{"formula": "an isolated pair of neutral Pd and Bi atoms", "case": "lowest electronic state found, head-on collision, by centre-of-mass energy", "xc": "scalar-relativistic Hartree-Fock", "remark": "not checked against measurements; lacks spin-orbit coupling, which matters here", "apsis of the collision at 1 eV [Å]": 2.223, "apsis of the collision at 3 eV [Å]": 2.045, "apsis of the collision at 10 eV [Å]": 1.803, "apsis of the collision at 30 eV [Å]": 1.560, "apsis of the collision at 100 eV [Å]": 1.283}
{"formula": "two-atom system of uncharged C and Ge in free space", "case": "lowest electronic state found, head-on collision, by centre-of-mass energy", "xc": "scalar-relativistic ωB97M-V", "remark": "not checked against measurements", "apsis of the collision at 1000 eV [Å]": 0.3657, "apsis of the collision at 3000 eV [Å]": 0.2229}
{"formula": "two-atom system of uncharged Mn and Hg in free space", "case": "lowest electronic state found, head-on collision, by centre-of-mass energy", "xc": "scalar-relativistic r2SCAN", "remark": "not checked against measurements", "apsis of the collision at 1 eV [Å]": 2.250, "apsis of the collision at 3 eV [Å]": 2.007, "apsis of the collision at 10 eV [Å]": 1.713, "apsis of the collision at 30 eV [Å]": 1.436, "apsis of the collision at 100 eV [Å]": 1.128, "apsis of the collision at 300 eV [Å]": 0.879}
{"formula": "two-atom system of uncharged Ga and Ru in free space", "case": "lowest electronic state found, head-on collision, by centre-of-mass energy", "xc": "scalar-relativistic ωB97M-V", "remark": "not checked against measurements", "apsis of the collision at 1 eV [Å]": 1.792, "apsis of the collision at 3 eV [Å]": 1.705, "apsis of the collision at 10 eV [Å]": 1.545, "apsis of the collision at 30 eV [Å]": 1.339, "apsis of the collision at 100 eV [Å]": 1.079, "apsis of the collision at 300 eV [Å]": 0.841}
{"formula": "two-atom system of uncharged He and Ga in free space", "case": "lowest electronic state found, head-on collision, by centre-of-mass energy", "xc": "scalar-relativistic CCSD(T)", "remark": "not checked against measurements", "apsis of the collision at 1000 eV [Å]": 0.2272, "apsis of the collision at 3000 eV [Å]": 0.128}
{"formula": "two-atom system of uncharged S and Tc in free space", "case": "lowest electronic state found, head-on collision, by centre-of-mass energy", "xc": "scalar-relativistic CCSD(T)", "remark": "not checked against measurements", "apsis of the collision at 1000 eV [Å]": 0.541, "apsis of the collision at 3000 eV [Å]": 0.3698}
{"formula": "two-atom system of uncharged Cl and Tc in free space", "case": "lowest electronic state found, head-on collision, by centre-of-mass energy", "xc": "scalar-relativistic r2SCAN", "remark": "not checked against measurements", "apsis of the collision at 300 eV [Å]": 0.794, "apsis of the collision at 1000 eV [Å]": 0.550, "apsis of the collision at 3000 eV [Å]": 0.3767}
{"formula": "two-atom system of uncharged Sr and Pb in free space", "case": "lowest electronic state found, head-on collision, by centre-of-mass energy", "xc": "scalar-relativistic ωB97M-V", "remark": "not checked against measurements; lacks spin-orbit coupling, which matters here", "apsis of the collision at 1 eV [Å]": 2.470, "apsis of the collision at 3 eV [Å]": 2.258, "apsis of the collision at 10 eV [Å]": 1.910, "apsis of the collision at 30 eV [Å]": 1.596, "apsis of the collision at 100 eV [Å]": 1.262}
{"formula": "an isolated pair of neutral Sr and Ir atoms", "case": "lowest electronic state found, head-on collision, by centre-of-mass energy", "xc": "scalar-relativistic ωB97M-V", "remark": "not checked against measurements; lacks spin-orbit coupling, which matters here", "apsis of the collision at 1 eV [Å]": 1.874, "apsis of the collision at 3 eV [Å]": 1.771, "apsis of the collision at 10 eV [Å]": 1.610, "apsis of the collision at 30 eV [Å]": 1.417, "apsis of the collision at 100 eV [Å]": 1.174}
{"formula": "an isolated pair of neutral Ni and Cu atoms", "case": "lowest electronic state found, head-on collision, by centre-of-mass energy", "xc": "scalar-relativistic MP2", "remark": "not checked against measurements", "apsis of the collision at 1 eV [Å]": 1.690, "apsis of the collision at 3 eV [Å]": 1.596, "apsis of the collision at 10 eV [Å]": 1.411, "apsis of the collision at 100 eV [Å]": 0.964}
{"formula": "two-atom system of uncharged Cu and Ba in free space", "case": "lowest electronic state found, head-on collision, by centre-of-mass energy", "xc": "scalar-relativistic ωB97M-V", "remark": "not checked against measurements", "apsis of the collision at 1000 eV [Å]": 0.643, "apsis of the collision at 3000 eV [Å]": 0.4593}
{"formula": "two-atom system of uncharged Na and Sn in free space", "case": "lowest electronic state found, head-on collision, by centre-of-mass energy", "xc": "scalar-relativistic MP2", "remark": "not checked against measurements", "apsis of the collision at 1 eV [Å]": 2.050, "apsis of the collision at 3 eV [Å]": 1.864, "apsis of the collision at 10 eV [Å]": 1.560, "apsis of the collision at 30 eV [Å]": 1.270, "apsis of the collision at 100 eV [Å]": 0.995, "apsis of the collision at 300 eV [Å]": 0.749}